Calculated properties

Within ωB97M-V without VV10//ωB97X-D3(BJ), gaseous HfCl3(dmp) (name: trichloro(3-dimethylaminopropyl)hafnium) (remark: not checked against measurements) is found to have a mean static electronic polarisability of 22.0 Å3. Within ωB97M-V without VV10//ωB97X-D3(BJ), gaseous SeEt2 (name: diethylselenium) (remark: not checked against measurements) is found to have a mean static electronic polarisability of 12.1 Å3. Within ωB97M-V without VV10//ωB97X-D3(BJ), gaseous Pt(OH)2 (name: dihydroxoplatinum) (remark: not checked against measurements; a ground state's spin is unsure) is found to have a mean static electronic polarisability of 7.14 Å3. Within ωB97M-V without VV10//ωB97X-D3(BJ), gaseous Sn(NH2)2 (name: diamidotin) (remark: not checked against measurements) is found to have a mean static electronic polarisability of 9.39 Å3.